Computed values

With RPBE//rev-vdW-DF2, we obtain for Ru(C2H5)Cp(CO)2 adsorbed on Ru(0001) (remark: the same calculation in rev-vdW-DF2 missed its lab check) a chemisorption or physisorption energy (negative if bound) of -0.34 eV and a formation energy relative to Ru(s), CH4(g), H2O(g) and H2(g) of 11.76 eV. With CCSD(T)-corrected RPA+rSE//r²SCAN+rVV10, we obtain for Mo(CO)6 on the 2×1 Si(100) surface, each dimer half OH- and half H-terminated, with the OH ends all on one side of the row (molecular adsorbate, areal density 0.85 nm⁻²) (remark: not checked against measurements) an E_slab+ads − E_slab − E_ads,free of -0.46 eV. Calculations on CH2F2 adsorbed on fluorinated monoclinic HfO2(-111), with 18.3 F per nm² (coverage 0.76 per nm², intact) with HSE06-D3//r²SCAN+rVV10 (remark: not checked against measurements; the surface is metastable, as it has a lower form) yield an E_slab+ads − E_slab − E_ads,free of -0.40 eV. Calculations on CpH adsorbed on bare Cu(111) (molecular adsorbate, areal density 1.14 nm⁻²) with r²SCAN+rVV10 (remark: this method missed its lab check) yield an E_slab+ads − E_slab − E_ads,free of -0.93 eV. Calculations on AlH(CH3)2 adsorbed on Al-terminated θ-CuAl2(001) precovered with 6.8 CH3 per nm² (1.46 nm² cell) with optB88-vdW//rev-vdW-DF2 (remark: the same calculation in rev-vdW-DF2 missed its lab check on clean surfaces; the surface itself rearranges; the layer rearranges into a higher form than its reference, and a lower one may exist) yield a chemisorption or physisorption energy (negative if bound) of -0.83 eV and an E_ads − E_ads(clean surface), positive if weaker of 0.74 eV. With RPA@PBEsol//r²SCAN+rVV10, we obtain for the β-Si3N4(0001) surface bearing 6.0 NH2 and 6.0 NH per nm², with adsorbed ZrCl4 (molecular adsorbate, areal density 0.67 nm⁻²) (remark: not checked against measurements) an E_slab+ads − E_slab − E_ads,free of -1.15 eV. With vdW-DF2, we obtain for H2O adsorbed on W(110)-(2×1)-O with 0.5 ML O in threefold hollows (molecular adsorbate, areal density 0.88 nm⁻²) (remark: not checked against measurements) an E_slab+ads − E_slab − E_ads,free of -0.49 eV. With r²SCAN+rVV10, we obtain for bis(N,N'-diisopropylacetamidinato)magnesium adsorbed on α-cristobalite SiO2(101) with 4.9 single silanols per nm² (molecular adsorbate, areal density 0.61 nm⁻²) (remark: this method missed its lab check; at best metastable, as a reacted form is lower in r2SCAN+rVV10) an E_slab+ads − E_slab − E_ads,free of -1.56 eV.